We ran r2SCAN meta-GGA on V4ZrHf (Pmma, #51) ((2+2) SL) and found that its avg. distance from Hf to its 16 NNs is 3.057 Å.
When Nb2TiZrSi4 (Pmmm, #47) ((1+1) SL) is calculated with DFT (PBEsol), the D(E) averaged from about 0.4 eV below to about 0.4 eV above E_F is 0.507 states/eV per atom.